Calculated properties

When a BaGaTaO5(0 1 0) slab (space group No. 15) (slab thickness = 9.4 Å) is calculated with SevenNet-l3i5 (machine-learned potential), the E_surf is 1.82 J m-2.